Calculated properties

BiCuO2 [C2/c] by r²SCAN → shear modulus 14 GPa, Young's modulus 37 GPa
Hf6PdZn [Pm-3] by r2SCAN+rVV10 → shear modulus 34 GPa, Young's modulus 94 GPa
B8Ba24IrO24P7 [P-3m1] by r²SCAN → shear modulus 30 GPa, Young's modulus 74 GPa
Mg4O5Zn [I4/m] by r²SCAN → shear modulus 120 GPa, Young's modulus 293 GPa
CaO28Si8TcY6 [P1] by r²SCAN → shear modulus 61 GPa, Young's modulus 154 GPa
CsGeP3SiSn [C2/m] by r2SCAN+rVV10 → shear modulus 14 GPa, Young's modulus 35 GPa
HI2Na3 [Cmcm] by r²SCAN → shear modulus 7 GPa, Young's modulus 18 GPa
Mg3Mn2O6 [C2/m] by r2SCAN+U → shear modulus 89 GPa, Young's modulus 216 GPa
PbNiO3 [R3c] by r2SCAN+U → shear modulus 69 GPa, Young's modulus 180 GPa
As3Ba2La5S4 [R-3m] by r²SCAN → shear modulus 38 GPa, Young's modulus 96 GPa
Na5Ta12N20 [C2/m] by r²SCAN → shear modulus 113 GPa, Young's modulus 279 GPa
Ac4S4SeTe [P2/m] by r2SCAN+rVV10 → shear modulus 23 GPa, Young's modulus 61 GPa
ScPtGa [Pnma] by r²SCAN → shear modulus 37 GPa, Young's modulus 103 GPa
SrIr4Al2Si2 [P4/nmm] by r²SCAN → shear modulus 111 GPa, Young's modulus 270 GPa
rock-salt magnesium sulfide [Fm-3m] by r2SCAN+rVV10 → shear modulus 59 GPa, Young's modulus 143 GPa
LaNiSi2 [Cmcm] by r²SCAN → shear modulus 71 GPa, Young's modulus 177 GPa
AgCd7Mg8Te16 [Pm] by r²SCAN → shear modulus 10 GPa, Young's modulus 28 GPa
Mo2Na2S3 [P-1] by r²SCAN → shear modulus 23 GPa, Young's modulus 59 GPa
Ge16MoNSi31Sn15 [P1] by r²SCAN → shear modulus 49 GPa, Young's modulus 119 GPa
Cu3Ga4Se8 [I-4m2] by r2SCAN+rVV10 → shear modulus 26 GPa, Young's modulus 68 GPa
BBe2N4P [Pc] by r²SCAN → shear modulus 239 GPa, Young's modulus 555 GPa
HfO8Sn3 [Pmn2_1] by r²SCAN → shear modulus 101 GPa, Young's modulus 261 GPa
Hf2Mg2NaTa11 [P4/mmm] by r²SCAN → shear modulus 41 GPa, Young's modulus 107 GPa
As2Ga4O9 [Pbam] by r²SCAN → shear modulus 59 GPa, Young's modulus 150 GPa
CsTi12B6O6N6 [P-62m] by r2SCAN+rVV10 → shear modulus 63 GPa, Young's modulus 163 GPa
PbCd3Si2O9 [P21/c] by r²SCAN → shear modulus 49 GPa, Young's modulus 129 GPa
Y3InAs2Te2 [P3m1] by r²SCAN → shear modulus 31 GPa, Young's modulus 77 GPa
WGeSi [I4mm] by r²SCAN → shear modulus 183 GPa, Young's modulus 426 GPa
Mo3Te8W [P6_3/mmc] by r2SCAN+rVV10 → shear modulus 30 GPa, Young's modulus 72 GPa
Al3LiSe14Y6 [P3] by r²SCAN → shear modulus 31 GPa, Young's modulus 79 GPa
Ca3Pt2 [C2/m] by r²SCAN → shear modulus 21 GPa, Young's modulus 54 GPa
GaMnO8P2 [P-1] by r2SCAN+U → shear modulus 67 GPa, Young's modulus 167 GPa